When the gas-phase reaction CoCp(CO) + C6H5OH → CoH(OC6H5)Cp(CO) (second reactant: a molecular model of a phenolic hydroxyl; surface modeled: an oxidised carbon mask, or a resist) is calculated with PBE0-D3(BJ)//ωB97X-D3(BJ) (remark: not checked against measurements), the activation enthalpy at 298 K relative to the separated reactants on the triplet surface is 119.0 kJ mol⁻¹.
We ran scalar-relativistic r2SCAN on the isolated neutral C–Ru diatomic system (lowest electronic state found, positive when Ru carries the partial positive charge) and found that its dipole moment μ at an interatomic distance of 0.15 Å is 0.01 D, its dipole moment μ at an interatomic distance of 0.2 Å is -2.00 D, its dipole moment μ at an interatomic distance of 0.25 Å is 1.60 D, its dipole moment μ at an interatomic distance of 0.3 Å is 1.21 D, its dipole moment μ at an interatomic distance of 0.35 Å is 0.24 D and its dipole moment μ at an interatomic distance of 0.4 Å is -0.90 D.
We ran ωB97M-V//ωB97X-D3(BJ) on the gas-phase dissociation MoOFCl⁻ → MoOF⁻ + Cl (remark: not checked against measurements) and found that its ΔE of dissociation at 0 K is 4.95 eV.
When adsorbed MoO3 on Mo(321) is calculated with RPBE//rev-vdW-DF2 (remark: the same calculation in rev-vdW-DF2 missed its lab check on binding energies), the Gibbs free energy change on adsorption (harmonic) at 200 °C and 10 Pa is -4.47 eV, the Gibbs free energy change on adsorption (harmonic) at 300 °C and 10 Pa is -4.19 eV and the Gibbs free energy change on adsorption (harmonic) at 400 °C and 10 Pa is -3.91 eV.
When Pca21-phase ZrO2 with germanium on 6.25% of its cation sites and charge-uncompensated vacancies on 3.12% of its O sites (at zero stress, single quasirandom Zr30Ge2O62 supercell without domain walls, tensor axes: 1 long axis, 3 along P (P = 0 in fluorite)) is calculated with hybrid DFT (HSE06) (remark: not checked against measurements), the elastic stiffness constant C11 is 300 GPa, the elastic stiffness constant C22 is 350 GPa, the elastic stiffness constant C33 is 337 GPa, the elastic stiffness constant C23 is 109 GPa, the elastic stiffness constant C13 is 80 GPa and the elastic stiffness constant C12 is 108 GPa.
We ran DFT (r2SCAN) on nitrogen vacancy (V_N) in the vicinity of the Si3N4/Si(001) interface (0.1 Å into the Si from interface 1, total charge +1, reaction: among the atoms of the N vacancy + H2, a step that breaks H-H and forms Si-H and Si-H) (remark: one path at one site in one model; not checked against measurements) and found that its reaction energy, ΔE is -1.86 eV.
We ran transition-state theory on ωB97M-V//PBE0-D3(BJ) on the gas-phase reaction Cr(iPr-amd)3 + H2O → Cr(OH)(iPr-amd)2 + HiPr-amd (iPr-amd: N,N'-diisopropylacetamidinato) (remark: not checked against measurements; the saddle lies below the separated products; the barrier from the reactants' complex may be much higher) and found that its log10 of the pseudo-first-order rate constant in s⁻¹ at 100 Pa of co-reactant and 200 °C is -5.6, its log10 of the pseudo-first-order rate constant in s⁻¹ at 100 Pa of co-reactant and 300 °C is -4.4 and its log10 of the pseudo-first-order rate constant in s⁻¹ at 100 Pa of co-reactant and 400 °C is -3.4.
We ran PBEsol on r2SCAN+rVV10 geometries on a (001) superlattice of perovskite SrTiO3 and CaHfO3 (1 and 1 cation planes in turn, stress-free, space group Pc, pseudocubic axes a ≤ b) (remark: not checked against measurements) and found that its average Born effective charge of O along the a axis is -2.79 e, its average Z*bb(O) is -2.79 e and its site-averaged BEC of O along c is -2.85 e.
We ran a collision-limit estimate on PBE0-D3(BJ) on the gas-phase reaction Ru(acac)2(CO)2 → Ru(acac)(CO)2 + acac (acac: acetylacetonato) (remark: not checked against measurements) and found that its log10 of the upper limit to the high-pressure-limit rate constant (s⁻¹) at 200 °C is -10.8, its log10 of the upper limit to the high-pressure-limit rate constant (s⁻¹) at 300 °C is -5.1 and its log10 of the upper limit to the high-pressure-limit rate constant (s⁻¹) at 400 °C is -1.1.
When SiO/NiAl(110) with mixed Al/Ni termination is calculated with detailed balance with unit sticking on rev-vdW-DF2 (remark: this method missed its lab check on binding energies), the log10 k_des (s⁻¹) at 200 °C is -6.9, the log10 k_des (s⁻¹) at 300 °C is -2.9 and the log10 k_des (s⁻¹) at 400 °C is -0.1.
When pivalic acid adsorbed on pristine (100) surface of TiN (1.16 nm² of surface per supercell) is calculated with r2SCAN+rVV10, the shortest distance from the molecule's O to the surface's Ti is 2.18 Å, the shortest distance from the molecule's H to the surface's N is 1.53 Å, the maximum O-H bond elongation upon adsorption is 11 % and the Bader charge of the adsorbate is -0.13 e.
When a surface Hf atom (bonded to 6 O, and to O of the adsorbate; 2.0 Å below the adsorbate-free surface's top heavy atom) beside intact adsorbed hexafluoroacetylacetone (enol) on hydroxylated monoclinic HfO2(-111), with 2.3 terminal OH and 2.3 bridging OH per nm² (coverage 0.76 per nm²) is calculated with PBEsol ΔSCF on r2SCAN+rVV10 geometries (remark: its lab check passed, but had no case like this; at best metastable, as a reacted form is lower; a bond of the surface opens; less sure for a transition metal in a compound), the Hf 4f7/2 chemical shift referenced to the substrate's own Hf 4f7/2 line is 0.04 eV.